Computed values

- monoclinic Sr7W4O19 (space group C2/m, No. 12): DD-r2SCANH with spin-orbit coupling smallest vertical gap relative to the band gap Eg, both from DD-r2SCANH 0.00 eV